With r²SCAN, we obtain for the (11-20) surface of V2IrC [R3m] (5.6 Å film) an electronic density of states near the Fermi level (within about 0.2 eV) of 0.920 states/eV per atom.
Calculations on monoclinic Y₃GaAl₃N₇ [Cm] with HSE yield a theoretical density of 4.553 g/cm^3, a mean nearest-neighbour (NN) spacing of 1.978 Å, a lattice parameter along the a axis of 14.60 Å, a b-axis lattice constant of 3.354 Å, a length of lattice vector c of 8.185 Å and a conventional unit-cell parameter β of 110.3 degrees.
With r²SCAN+D3(BJ), we obtain for monoclinic ordered HfSe₀.₅Te₁.₅ [Pm] a mean atomic volume of 29.6 A^3/atom.
With r²SCAN, we obtain for orthorhombic NbV₄Ru [Amm2] an electronic density of states near the Fermi level (within about 0.4 eV) of 0.969 states/eV per atom and an energy relative to the composition-weighted average of Nb₅Ru and V₅Ru in their Cmmm forms of 41.36 meV per atom.
With r²SCAN, we obtain for orthorhombic Ba₃Rh [Cmcm] an electronic density of states near the Fermi level (within about 0.2 eV) of 0.924 states/eV per atom.
With LDA, we obtain for orthorhombic Si₄C₃Ge(100) [Pmn2₁] (8.0-Å-thick slab) an ionization potential of 5.02 eV.
With PET-OMat-S (machine-learned potential), we obtain for tetragonal MgTiCuIn [P4mm] a mean atomic volume of 17.9 A^3/atom.
With GGA-PBEsol, we obtain for monoclinic Ba₃Pd₂Zn₄(001) [C2/m] (8.8-Å-thick slab) a surface energy of 0.54 J/m².